r2SCAN+rVV10 gives InS₆Sb₂Sc in No. 160 (-1.5% biaxial strain in the (0001) plane) a lowest ω_opt(Γ) (< 0 if imaginary) of 19.51 cm-1.
SevenNet-0 (machine-learned potential) gives MgZr3N in Pm-3m an isotropic shear modulus μ (Hill approximation) of 61.90 GPa, a Hill Young's modulus EH of 162.4 GPa, a C11 of 287.3 GPa, a C12 of 72.07 GPa, a C44 of 42.00 GPa and a Poisson's ratio (Voigt–Reuss–Hill average) of 0.312.
PBEsol predicts that Ag3SbO4 in P-43n (+2% uniaxial strain along [110], other dimensions held) (remark: without LO-TO splitting) has a top zone-centre optical mode of 630 cm-1.
LDA gives Al₃GaIn₃P₇ in No. 160 (remark: doubtful: it includes the strain energy of another functional's geometry) a formation enthalpy of -0.39 eV/atom.